DFT results

We ran r2SCAN with semicore states on a Zn atom (bonded to 4 O at 1.94 to 2.03 Å) (the higher in coupling of 2 such) in indium zinc oxide (amorphous, 1 In per 2 Zn) (pristine structure from quench run 2) (remark: such values missed their lab check; a learned potential made the glass) and found that its quadrupole coupling C_Q of ⁶⁷Zn is 11.5 MHz.
We ran r2SCAN+rVV10 on C₂H₆ adsorbed on the clean TiN(100) surface (adsorbed as the whole molecule, 0.86 per square nanometre) and found that its net Bader charge on the adsorbate is -0.03 e and its work function change on adsorption is -0.17 eV.
When rs-MgO (stress-free, space group Fm-3m, pseudocubic axes a ≤ b ≤ c, single domain at 0 K and fixed strain) is calculated with r2SCAN+rVV10 with PBEsol's Born charges and ε∞ (remark: r2SCAN+rVV10 misses the rise in permittivity seen in real (Be,Mg)O films), the static permittivity along a is 9.46, the static permittivity along b is 9.46 and the static permittivity along c is 9.46.
We ran PBEsol on HSE06 geometries on the model's only Si atom bonded to three O and one H in the amorphous SiO2 in a stack of SiO₂ on Si₀.₅Ge₀.₅(001) pseudomorphic to Si (remark: atoms' shifts narrowly missed their lab check; one small model of the interface; the alloy is an ordered stand-in; the frozen core made Si's shifts 12% too large in test molecules; includes this model's interface dipole) and found that its initial-state Si 2p binding-energy shift (relative to the mean line inside the Si0.5Ge0.5) is 1.06 eV.